We ran r²SCAN+U on triclinic BaFe2(P2O7)2 (P-1) and found that its net magnetic moment μ is 0.0 μB per atom.